With GGA-PBEsol, we obtain for the (11-20) surface of KMgPO4 (P63) a VBM depth below vacuum of 4.62 eV.
Calculations on a (011̄4) slab of K₂Al₄GeSiAs₂ (P3m1) with r2SCAN+rVV10 yield a surface formation energy of 0.63 J m⁻².
Calculations on Be₂Hf₇O₁₆ (Fm3̄m) with r²SCAN yield a bulk modulus B0 of 196 GPa.
With HSE, we obtain for GaAl2As3 (Imm2) a calculated Eg^dir of 2.32 eV.
Calculations on LiBO₂ (I4̄2d) (temperature: 300) with GGA-PBEsol yield a c-axis lattice thermal conductivity at room temperature (BTE, PBEsol) of 35.06 W m-1 K-1.
Calculations on TaMn2 (P63/mmc) with r²SCAN yield a magnetic moment per atom of 0.00 μB/atom.
Calculations on Ga₄SbAs₃ (P4̄3m) with HSE06 with spin-orbit coupling where it matters, over all directions yield a me* of 0.07 mₑ.
Calculations on Tl₄MgNb₂O₈ (C2/m) with HSE yield a calculated Eg^dir of 3.13 eV, a calculated band gap with SOC of 3.07 eV, a density of 6.09 g cm⁻³ and an energy relative to the most stable decomposition products of 34 meV/atom.